Task: estimate the DD-r2SCANH with spin-orbit coupling result for KCu2NbSe4 in Ama2.
Answer: calculated band gap 2.7 eV

Task: estimate the r2SCAN result for the (10-1) surface of Cd16Be7RhO24 in P1.
Answer: surface energy 0.9 J/m2

Q: What does the study of adsorption in HSE06 (starting from r2SCAN's structures) give for the (100) surface of pyrite-type ZnSe2 in Pa-3 (slab: large)?
A: The adsorption energy of CO by HSE06 is -0.07 eV.

Q: What does r2SCAN give for TcFe8 in Fmmm?
A: The shear modulus is 63 GPa and the Young's modulus is 170 GPa.

Task: estimate the r2SCAN result for ErMn2O5 in Pbam (remark: 4f moments left out).
Answer: largest atomic moment 3.14 μB, magnetisation 0.00 T and lead of parallel spins over the best other order -33 meV per magnetic atom
Experiment gives ErMn2O5 (phase not stated) an ordered moment of 6.9 μB (for Er, 1.5 K, sinusoidal order, neutron diffraction).

Task: estimate the r2SCAN result for K2TlGdI6 in P21/c.
Answer: bulk modulus 11 GPa

Task: estimate the optB86b-vdW result for SnGe2As3 in C2/m.
Answer: volume 25 Å³/atom

Task: estimate the spin-polarised G0W0 from r2SCAN (with PBEsol+U's spin-orbit coupling added) result for Ba3Mn2O8 in R-3m (start: r²SCAN).
Answer: band gap by G0W0 from r2SCAN with spin-orbit coupling 3.52 eV, splitting of the conduction edge between the spins by G0W0 from r2SCAN with spin-orbit coupling 0.00 eV and margin from the conduction edge up to the lowest empty d level by G0W0 from r2SCAN with spin-orbit coupling 0.00 eV